DFT results

PET-OMat-S (machine-learned potential) run on Mo-Ir-Co compound MoIr₂Co (Ama2, No. 40), ε_[100] = +1%, uniaxial finished: volume = 13.8 Å³/atom
r²SCAN run on Mg-Cu compound MgCu₃ (Pmmn, No. 59) finished: volume = 13.0 Å³/atom